formula	symmetry	case	theory	remark	result
CuSbS2	C2/c	-	SOGGA	-	density of states within about 0.2 eV of the Fermi energy 0.224 states/eV per atom
Zr3ScY2N6	C2/m	(010) face, 9.8 Å slab	HISS+SOC	-	density of states within about 0.2 eV of the Fermi energy 0.356 states/eV per atom
Mo3BaSe3	P63/m	(10-10) face, 7.7 Å slab	DFT-HSE06	-	density of states within about 0.2 eV of the Fermi energy 0.222 states/eV per atom
PdNiAuIn2	P3m1	-	SCAN+rVV10	-	density of states within about 0.2 eV of the Fermi energy 0.457 states/eV per atom
Zn3ZrY2	P-3m1	(10-10) face, 8.4 Å slab	r2SCAN+SOC	-	density of states within about 0.2 eV of the Fermi energy 1.008 states/eV per atom
NiCo2Fe2	I4mm	(100) face, 4.9 Å slab	DFT-r2SCAN	-	density of states within about 0.2 eV of the Fermi energy 0.910 states/eV per atom; spin polarisation in the vicinity of the Fermi level -67.76 %; largest local magnetic moment (spin contribution) 3.123 Bohr magnetons
RhPd3As8	R-3	(0001) surface, 10.4 Å film	DFT-PBEsol	doubtful: the cells may differ in a second way, such as a distortion that only some of them made, so their differences needn't come from the stated change	density of states within about 0.2 eV of the Fermi energy 0.480 states/eV per atom
NiPt2Si4	R-3m	(11-20) face, 5.7 Å slab	HISS	-	density of states within about 0.2 eV of the Fermi energy 0.286 states/eV per atom
Al2PtBa	Cmcm	(001) face, 11.0 Å slab	rev-vdW-DF2	-	density of states within about 0.2 eV of the Fermi energy 0.654 states/eV per atom
TiHfSi	Pnma	(010) face, 3.6 Å slab	DFT-HSE06	-	density of states within about 0.2 eV of the Fermi energy 1.197 states/eV per atom
Hf6C3N2O	C2/m	(100) face, 6.8 Å slab	MS-B86bl	-	density of states within about 0.2 eV of the Fermi energy 0.217 states/eV per atom
TbHg	Pm-3m	-	DFT-HSE06	-	density of states within about 0.2 eV of the Fermi energy 0.630 states/eV per atom; spin polarisation in the vicinity of the Fermi level 25.11 %; largest local magnetic moment (spin contribution) 6.314 Bohr magnetons
TiHfC2	Pmmn	-	DFT-HSE06	-	density of states within about 0.2 eV of the Fermi energy 0.097 states/eV per atom
V4N2PAs	P-6m2	(11-20) face, 6.0 Å slab	r2SCAN+SOC	-	density of states within about 0.2 eV of the Fermi energy 0.807 states/eV per atom
AlGa2Mn3	Cmmm	(100) face, 3.8 Å slab	DFT-r2SCAN	-	density of states within about 0.2 eV of the Fermi energy 0.537 states/eV per atom; spin polarisation in the vicinity of the Fermi level -27.31 %; largest local magnetic moment (spin contribution) 3.988 Bohr magnetons
Zn3NiRh2	P-3m1	(10-10) face, 7.2 Å slab	BEEF-vdW	-	density of states within about 0.2 eV of the Fermi energy 0.865 states/eV per atom
GaCuDy2	P4/mmm	-	DFT-HSE06	not the ground state	density of states within about 0.2 eV of the Fermi energy 0.576 states/eV per atom; spin polarisation in the vicinity of the Fermi level 25.74 %; largest local magnetic moment (spin contribution) 5.121 Bohr magnetons
AlGa2Ir3	P4/mmm	-	optB86b-vdW	-	density of states within about 0.2 eV of the Fermi energy 0.378 states/eV per atom
Bi2In3La	C2/c	(001) face, 13.8 Å slab	DFT-PBEsol	doubtful	density of states within about 0.2 eV of the Fermi energy 0.468 states/eV per atom
V2TiHfN4	R3m	-	DFT-PBEsol	-	density of states within about 0.2 eV of the Fermi energy 0.570 states/eV per atom; G_Hill 172.6 GPa; Young's modulus (Voigt–Reuss–Hill average) 435.4 GPa; C11 513.7 GPa; C12 171.1 GPa; C13 218.7 GPa
Sn2Ti6O	Fm-3m	(111) face, 19.1 Å slab	DFT (LDA)	-	density of states within about 0.2 eV of the Fermi energy 1.287 states/eV per atom
Al2Fe8Si	C2/m	(100) face, 5.0 Å slab	DFT (LDA)	-	density of states within about 0.2 eV of the Fermi energy 0.943 states/eV per atom; spin polarisation in the vicinity of the Fermi level -50.78 %; largest local magnetic moment (spin contribution) 2.327 Bohr magnetons
GaNi2V	I4/mmm	(100) face, 7.8 Å slab	DFT-r2SCAN	-	density of states within about 0.2 eV of the Fermi energy 0.927 states/eV per atom
Zn2La4O	I4/mmm	(001) face, 14.6 Å slab	DFT-r2SCAN	-	density of states within about 0.2 eV of the Fermi energy 0.816 states/eV per atom